{"formula": "Ba4PtP", "case": "(001) film, about 10 Å thick (on the ordered crystal's own axes), with Au for the outermost Pt", "xc": "optB88-vdW", "electron work function [eV]": 2.53}
{"formula": "Ta2NbO6", "sg": "P42/mnm", "case": "(001) surface, 13.0 Å film", "xc": "r²SCAN", "electron work function [eV]": 3.39}
{"formula": "Sr₂CaAg₃", "sg": "P3̄m1", "case": "(101̄0)-oriented surface, 9.3-Å-thick slab", "xc": "GGA-PBEsol", "electron work function [eV]": 2.78}
{"formula": "NbP₂ (niobium diphosphide)", "sg": "C2/m", "case": "(010)-oriented surface, 6.5-Å-thick slab", "xc": "HSE", "remark": "doubtful", "electron work function [eV]": 4.69}
{"formula": "Sc₄AgZn₅", "sg": "P4/mmm", "case": "(110)-oriented surface, 9.3-Å-thick slab", "xc": "HSE", "electron work function [eV]": 3.87}
{"formula": "TiNbMoCo", "sg": "Imm2", "case": "(010)-oriented surface, 8.5-Å-thick slab", "xc": "GGA-PBEsol", "electron work function [eV]": 4.26}
{"formula": "Ta₂CSb₂", "sg": "R3̄m", "case": "2D form, 2L", "xc": "optB88-vdW", "remark": "doubtful", "electron work function [eV]": 4.53}
{"formula": "NbW6Mo5", "sg": "Immm", "case": "(001) surface, 13.4 Å film", "xc": "r²SCAN+SOC", "electron work function [eV]": 4.68}